Calculated properties

Task: estimate the SevenNet-0 (machine-learned potential) result for La6SnPbO4 (space group Cmmm) (remark: doubtful: the cell and its end members may not have kept one structure).
Answer: alloy formation enthalpy from the I4/mmm parent compounds La<sub>3</sub>SnO<sub>2</sub> and La<sub>3</sub>PbO<sub>2</sub> -0.919 meV atom⁻¹